Simulation summary

orthorhombic AlGaSc3N5 [#44]
functional: PBEsol
hole effective mass mh* harmonically averaged over directions: 0.427 mₑ
G_VRH: 142.9 GPa
polycrystalline Young's modulus (Hill): 351.4 GPa
Poisson's ratio (Voigt–Reuss–Hill average): 0.230
aggregate compressional wave velocity VP: 9.169 km/s

tetragonal Al5Ni4Ti [#123]
functional: MEAM (force field)
remark: doubtful: it relaxed to a cell whose proportions differ from the given one's by over 8%
C44: 104.7 GPa
Poisson's ratio (Voigt–Reuss–Hill average): 0.282
aggregate compressional wave velocity VP: 6.958 km/s
vt (polycrystal): 3.832 km/s
Debye temperature ΘD from the average sound velocity: 541.5 K

monoclinic MoTiHfSi6 [#3], scandium substituting for titanium, sublattice concentration 1/4
functional: optPBE-vdW
density of states within about 0.4 eV of the Fermi energy: 0.304 states/eV per atom

tetragonal Pt8Ir [#139]
functional: r2SCAN+SOC
remark: doubtful: it includes the strain energy of another functional's geometry
E_f: 0.04 eV per atom

orthorhombic Ba5SbP2 [#69], neutral barium vacancy (4-fold site), cell size N_atoms = 32
functional: r²SCAN
density of states within about 0.4 eV of the Fermi energy: 0.376 states/eV per atom

orthorhombic Pt3Nb2 [#71], (001) slab, d_slab = 21.2 Å
functional: PBEsol
E_surf: 2.75 J/m^2

Rb3CrH6 [Fm-3m], (110) surface, 6.2 Å film
functional: PBEsol
largest atomic spin magnetic moment: 2.225 μB

hexagonal Ti2Hf3Sb3 [#193], neutral antimony-on-titanium antisite defect, cell size N_atoms = 32
functional: HSE06
density of states within about 0.4 eV of the Fermi energy: 0.594 states/eV per atom

rhombohedral CuPd6Ba2P [#166], (11-20) slab, d_slab = 6.8 Å
functional: PET-OMat-S (machine-learned potential)
E_surf: 0.70 J/m^2

monoclinic Pb4Na2Rb2Sb3As [#8]
functional: PBEsol
K0: 21 GPa

tetragonal Cu2MoTi5 [#139], (100) slab, d_slab = 11.1 Å
functional: r²SCAN
mean nearest-neighbour (NN) spacing: 2.616 Å
slab thickness between the outermost nuclei: 9.123 Å
shortest interatomic distance: 2.549 Å

MgHgS2 [Cm], (010) surface, 4.1 Å film
functional: HSE06
calculated lowest direct band-gap energy E_dir: 3.140 eV

Ta3Ru [Fm-3m], (110) surface, 9.0 Å film
functional: r²SCAN
E_surf: 2.76 J/m^2

monoclinic In6TeS3Se2 [#8], 2D slab, 2 layers thick
functional: PBE0@PBE
remark: doubtful
ionisation energy: 6.62 eV

inverse Heusler CoFe2Ge, rhodium substituting for iron (next to 4 Fe and 4 Ge), sublattice concentration 1/16
functional: PBEsol
density of states within about 0.4 eV of the Fermi energy: 0.628 states/eV per atom
near-EF spin polarization: -9.29 %
total spin moment ms of the cell: 40.55 μB
largest atomic spin magnetic moment: 2.713 μB

Ti4AlN3 [P63/mmc], Ca substituting for Ti (3-fold site), 3.12% Ca
functional: HSEsol
remark: doubtful
total spin moment ms of the cell: 0.500 μB
largest atomic spin magnetic moment: 0.073 μB

orthorhombic AgYSi [#62], (100) slab, d_slab = 14.1 Å
functional: HSEsol
density of states within about 0.2 eV of the Fermi energy: 0.213 states/eV per atom

monoclinic Sr6TeS4Se [#12]
functional: PBEsol
hole effective mass mh* harmonically averaged over directions: 0.482 mₑ
energy relative to the composition-weighted average of Sr6S5Se and Sr6Te5Se in their C2/m forms: 26.23 meV per atom

BaCa3Ge2 [Pmc21], (110) surface, 8.6 Å film
functional: optPBE-vdW
electron affinity: 2.56 eV

cubic Al2CuCo [#225], (110) slab, d_slab = 4.1 Å
functional: r²SCAN
mean nearest-neighbour (NN) spacing: 2.471 Å
slab thickness between the outermost nuclei: 2.075 Å
shortest interatomic distance: 2.463 Å

cubic RhMoZr2 [#225], neutral molybdenum-on-zirconium antisite defect, 32-atom cell, chemical potentials of the pure elements
functional: MACE-MPA-0 (machine-learned potential)
E_form: 1.13 eV

rhombohedral GaLiRb2F6 [#166], cadmium substituting for gallium (site 2 of 2), sublattice concentration 1/4
functional: HISS
calculated widest DOS gap near the Fermi level EF: 7.762 eV
calculated energy of the lowest unoccupied state relative to the highest occupied state: 0.000 eV
total spin moment ms of the cell: 1 μB
largest atomic spin magnetic moment: 0.208 μB

rhombohedral Al4PtRu3 [#166], (11-20) slab, d_slab = 10.5 Å
functional: rVV10
density of states within about 0.2 eV of the Fermi energy: 0.542 states/eV per atom

tetragonal YLa2Mg [#99], tantalum substituting for yttrium, sublattice concentration 1/8
functional: r²SCAN
remark: doubtful: the cells may differ in a second way, such as a distortion that only some of them made, so their differences needn't come from the stated change
density of states within about 0.4 eV of the Fermi energy: 1.143 states/eV per atom